DFT results

Crystal & System & Theory & Remark & C 1s core-electron binding energy (CEBE) from the adsorbate-free substrate's vacuum level on a scale anchored to one measured line [eV] \\
\hline
(101) surface of α-cristobalite SiO2 with a single-silanol density of 4.9 nm⁻² & C atom (in C8H18MoN2; bonded to N and 3 C; one of 2 alike) of the adsorbed product of the step O-Mo(NtBu)2(NMe2)* + H → O-Mo(NtBu)2* + HNMe2 (earlier: Mo(NtBu)2(NMe2)2 binds at O-H and loses NMe2 as HNMe2), surface coverage 0.61 nm⁻² & PBEsol ΔSCF on r²SCAN+rVV10 geometries & its lab check passed, but had no case like this; the product may have lower forms & 291.23 \\